Formula & Space group & Method & V/N [Å³ per atom] \\
\hline
Ti3Cu2In3 & P-62m, #189 & r²SCAN & 17.2 \\